ZrGeSi(110) surface (Fdd2, No. 43)
functional: r2SCAN
E_surf: 1.50 J/m^2

MgTi3N (Pm-3m), (100) surface
functional: r2SCAN
E_surf: 1.80 J/m^2

Cu2Ga (R3m), (11-20) surface, another cut
functional: PBEsol
E_surf: 1.37 J/m^2

MgBeC (P63/mmc), (0001) surface
functional: r2SCAN
remark: may be polar
E_surf: 2.10 J/m^2

LiAg23RuSb7O32(001) surface (C2, No. 5)
functional: r2SCAN
remark: may be polar
E_surf: 0.78 J/m^2

Zr3Ta2Ga3C (Cmcm), (312) surface
functional: r2SCAN
E_surf: 1.89 J/m^2

MnAl7Nb8O31F (Pm), (120) surface
functional: r2SCAN
E_surf: 0.98 J/m^2

La4Si2O8NF (P21), (100) surface
functional: r2SCAN
E_surf: 0.98 J/m^2

Pu2C3-type La2C3(332) surface
functional: r2SCAN
E_surf: 0.98 J/m^2

Li2PtSn (F-43m), (110) surface
functional: r2SCAN
E_surf: 0.89 J/m^2

C15 Laves phase BaPd2 (Fd-3m), (100) surface
functional: r2SCAN
E_surf: 0.92 J/m^2

Sc2Zr3C3O3(001) surface (P2_1/m, No. 11)
functional: r2SCAN
E_surf: 0.51 J/m^2

LiMgScNb6O11(01-11) surface (P3m1, No. 156)
functional: r2SCAN
remark: may be polar
E_surf: 1.49 J/m^2

PbMgO3(01-15) surface (R-3, No. 148)
functional: r2SCAN
E_surf: 1.15 J/m^2

Ta2Os5GeB2 (P4/mbm), (110) surface
functional: PBEsol
E_surf: 2.85 J/m^2

Rb2HgI2Cl2(110) surface (P2_1/m, No. 11)
functional: r2SCAN+rVV10
E_surf: 0.23 J/m^2